Task: estimate the DFT-r2SCAN result for GeHfPZr (space group No. 160).
Answer: ρ_calc 7.972 g/cm3, avg. NN distance rNN 2.642 Å, cell length a 3.737 Å, lattice parameter c 19.28 Å and average of the 6 shortest interatomic distances from the Ge site 2.769 Å